{"formula": "amorphous indium gallium zinc oxide with an atomic ratio of In:Ga:Zn = 1:3:6", "case": "O atom (bonded to 1 Ga and 3 Zn; 2.67 Å from the defect) at an O vacancy (charge 0; the missing O was bonded to 4 Zn; nearest metals Zn at 1.6 Å, Zn at 1.8 Å, Zn at 1.8 Å, Zn at 2.9 Å and Zn at 3.1 Å)", "xc": "r2SCAN", "remark": "not checked against measurements; a learned potential made the glass; with the core hole its sign may differ", "initial-state contribution to the O 1s binding energy shift from the average over O atoms in the defect-free film [eV]": 0.52, "initial-state ΔBE(O 1s) vs. the same atom without the defect [eV]": 0.25}
{"formula": "a-InZnO (In:Zn = 1:2)", "case": "O atom (bonded to 1 In and 3 Zn; 2.64 Å from the defect) at an O vacancy holding one H (charge -1; as H on metal; the missing O was bonded to 4 Zn; nearest metals Zn at 1.7 Å, Zn at 1.8 Å, Zn at 2.3 Å, Zn at 3.2 Å and Zn at 3.4 Å)", "xc": "r2SCAN", "remark": "not checked against measurements; a learned potential made the glass; it may ionize in a larger cell; metals trap two of the electrons, and in HSE06 such forms are almost never as stable as charge +1; includes a lasting rearrangement of the glass; without the cell's charged background, about 0.2 eV higher per unit of positive charge; with the core hole its sign may differ", "initial-state contribution to the O 1s binding energy shift from the average over O atoms in the defect-free film [eV]": 0.17, "initial-state ΔBE(O 1s) vs. the same atom without the defect [eV]": 0.14}